Computed values

With r²SCAN+rVV10, we obtain for a threefold-coordinated Ga with a dangling bond, bonded to two As and one O, near the interface of Al2O3 on the Ga-terminated GaAs(001) surface (0.8 Å into the GaAs from interface 1, the upper cation-terminated (001) face of GaAs against Al2O3, total charge 0, reaction: Ga-H + HF → Ga-F + H2) (remark: one path at one site in one model; not checked against measurements) an energy of the transition state relative to the neutral passivated site alone and HF in the gas of 0.63 eV and a reaction energy from separated reactants to separated products of -1.51 eV.
With RPBE, we obtain for a near-interface Al dangling bond with three N back bonds for Si3N4 on polar-oriented Al0.25Ga0.75N (0.7 Å into the Al0.25Ga0.75N from interface 1, the metal face, (0001), of Al0.25Ga0.75N against Si3N4, total charge 0, reaction: among the atoms of Al-H + HF, a step that breaks Al-H and N-H and forms H-H) (remark: one path at one site in one model; a more direct path may be much lower; not checked against measurements) an energy of the transition state relative to the neutral passivated site alone and HF in the gas of 0.05 eV.